Calculated properties

With harmonic transition-state theory on r2SCAN+rVV10//rev-vdW-DF2, we obtain for N2H4* dissociation to NH2NH* + H* on O/Mo(110) with 10.7 O atoms/nm² (1.12 nm² cell) (remark: the same calculation in rev-vdW-DF2 missed its lab check on clean surfaces' barriers; the layer has a lower arrangement that the search missed; the barrier may be too high, as the path starts above the reactants' lowest state) a base-10 logarithm of the forward reaction rate constant in s⁻¹ at 200 °C of 3.0, a base-10 logarithm of the forward reaction rate constant in s⁻¹ at 300 °C of 4.7 and a base-10 logarithm of the forward reaction rate constant in s⁻¹ at 400 °C of 5.9.
With harmonic transition-state theory on optB88-vdW//rev-vdW-DF2, we obtain for the reaction CHOH* → COH* + H* on Ru(10-15) (remark: the same calculation in rev-vdW-DF2 missed its lab check on barriers) a base-10 logarithm of the forward reaction rate constant in s⁻¹ at 200 °C of 9.6, a base-10 logarithm of the forward reaction rate constant in s⁻¹ at 300 °C of 10.3, a base-10 logarithm of the forward reaction rate constant in s⁻¹ at 400 °C of 10.7 and a common logarithm of the rate constant of the back reaction in s⁻¹ per site, at 300 °C and unit coverages of 5.2.
Calculations on CO2* → CO* + O* on the Si-terminated (10-11) surface of hexagonal MoSi2 with harmonic transition-state theory on r2SCAN+rVV10//rev-vdW-DF2 (remark: the same calculation in rev-vdW-DF2 missed its lab check on barriers) yield a base-10 logarithm of the forward reaction rate constant in s⁻¹ at 200 °C of 9.8, a base-10 logarithm of the forward reaction rate constant in s⁻¹ at 300 °C of 10.5, a base-10 logarithm of the forward reaction rate constant in s⁻¹ at 400 °C of 11.1, a common logarithm of the rate constant of the back reaction in s⁻¹ per site, at 300 °C and unit coverages of -0.2 and a log10 γ at 300 °C, γ = reaction probability per gas-surface collision of -0.4.
With harmonic transition-state theory on rev-vdW-DF2, we obtain for scission of surface-bound CHCCHCHCHC into surface-bound CCHCHCHC and CH on Ir(111) (remark: this method missed its lab check on barriers) a base-10 logarithm of the forward reaction rate constant in s⁻¹ at 200 °C of 3.9, a base-10 logarithm of the forward reaction rate constant in s⁻¹ at 300 °C of 5.7, a base-10 logarithm of the forward reaction rate constant in s⁻¹ at 400 °C of 7.0 and a common logarithm of the rate constant of the back reaction in s⁻¹ per site, at 300 °C and unit coverages of -0.4.